First-principles data

interstitial C near the interfaces of SiO2 on 4H-SiC(0001) and (000-1), 1.0 Å into the amorphous SiO2 from interface 1, the Si face, (0001), of 4H-SiC against SiO2, bonded to 1 H + 1 O + 1 Si at charge +2, bonded to 1 O + 3 Si at charge -2 | TASK (remark: one site in one model; one charge is only metastable; the defect moves or rebonds away from this site; the same calculation in HSE06 missed its lab check) | transition level above valence band of 4H-SiC (+2/0): -0.21 eV | transition level above valence band of 4H-SiC (+1/0): -0.58 eV | transition level above valence band of 4H-SiC (0/-2): 3.65 eV
TiSi2 (titanium disilicide) (Fddd, orthorhombic), Ag impurity, rich limits from the elemental reference phases or the onset of spontaneous vacancy formation, neglecting secondary compound phases | optB86b-vdW on r2SCAN geometries (remark: the same calculation in r2SCAN missed its lab check) | equilibrium activation energy of diffusion by Si vacancies, from its most stable site (Ti-rich): 2.12 eV | equilibrium activation energy of diffusion by Si vacancies, from its most stable site (Si-rich): 3.42 eV
SiClF* -> SiCl* + F* on RhSi(011) with the MnP structure, Si-terminated, in the b < a < c setting | r2SCAN+rVV10//rev-vdW-DF2 (remark: the same calculation in rev-vdW-DF2 missed its lab check) | activation barrier from the adsorbed reactant: 0.53 eV
AlH(CH3)2 adsorbed on Al/Sc-terminated Al3Sc(111) | r2SCAN+rVV10//rev-vdW-DF2 (remark: the same calculation in rev-vdW-DF2 missed its lab check; some starts fell apart, so it may be short-lived) | adsorption energy (negative if bound): -1.81 eV | formation energy (against Al(s), CH4(g) and H2(g)): 0.15 eV
aqueous conversion of [Cu(C2H6O7P2)(H2O)3] (square pyramidal, doublet, ligand bound by 2 phosphoryl O, protonated at alcohol O and phosphoryl O ×2) to [Cu(C2H6O7P2)(H2O)4] (octahedral, doublet, ligand bound by 2 phosphoryl O, protonated at alcohol O and phosphoryl O ×2), balanced by liquid water; ligand, in any protonation state: 1-hydroxyethane-1,1-diphosphonate | PBE0-D3(BJ)/SMD//B3LYP-D4 with no outer waters (remark: not checked against measurements) | standard Gibbs energy change at 25 °C: 8.7 kJ/mol
amorphous InGaZnO4 with a low mass density of 5.24 g cm⁻³, In atom (neighbours O at 2.05, 2.05, 2.10 and 2.10 Å; nearest metal Zn at 3.24 Å; 3.48 Å from the defect) at interstitial H (charge 0; as H on metal; nearest metals In at 2.3 Å, Ga at 3.1 Å, In at 3.1 Å, Zn at 3.2 Å and In at 3.2 Å) | HSE06 on r2SCAN geometries (remark: a learned potential made the glass; this form is never the stable one in HSE06) | net s spin on the atom (in its PAW sphere): -0.001 electrons | net p spin on the atom (in its PAW sphere): -0.001 electrons | net d spin on the atom (in its PAW sphere): 0.000 electrons
Sn segregated to the Σ7 (21-30)[0001] symmetric tilt GB in hexagonal close-packed Ru, on Ru sites, solute coverage 3.28 atoms/nm² | PBEsol + Landauer transport (remark: the same calculation in r2SCAN missed its lab check on pure metals' clean boundaries; may not be converged) | specific resistance added to the clean boundary's: 0.296 fΩ m² | specific resistance: 0.876 fΩ m² | mean electron reflection probability: 56.1 % | Landauer conductance per area: 0.6403 ×10¹⁵ S/m²
an isolated pair of neutral Hg and Tl atoms, lowest electronic state found, spin-unrestricted | scalar-relativistic Hartree-Fock (remark: unlike r2SCAN's) | net number of unpaired spins (1.6 Å apart): 3